First-principles data

DFT-r2SCAN run on hexagonal SrInGe (space group P63/mmc) finished: mean atomic volume = 28.2 Å^3/atom
DFT-r2SCAN run on tetragonal CeRu2B2C (space group I4/mmm) finished: largest atom-resolved magnetic moment = 0.18 μB, magnetic polarization J = 0.01 T, absolute DOS spin polarization at EF = 0.0 %, energy advantage of parallel spin alignment over the best alternative arrangement = 0.0 meV per magnetic atom
DFT-HSE06 run on Rb4Sn9 (space group I4mm) finished: calculated minimum direct energy gap = 1.85 eV
DFT-HSE06 run on tetragonal MgBe(SO4)2 (space group P-4) finished: calculated minimum direct energy gap = 8.05 eV
r²SCAN+rVV10 run on monoclinic Sr2V3O9 (space group P21) finished: magnetic moment = 0.00 μB per atom
DFT-r2SCAN run on Cu2CoMnS4 (space group P-421m) finished: crystallographic density Dx = 4.23 g/cc, formation energy with respect to competing phases = 54 meV per atom, E_coh per atom = 3.98 eV atom⁻¹, total DOS at the Fermi energy = 0.44 per eV per atom
DFT-r2SCAN run on orthorhombic Sr2CdZn3 (space group Imm2) finished: magnetic moment = 0.00 μB per atom
r²SCAN+U run on Sm5CuBi3 (space group P63/mcm) finished: divalent-to-trivalent valence transition energy = -0.04 eV per ion, volume contraction on going from the divalent to the trivalent state = 14.5 %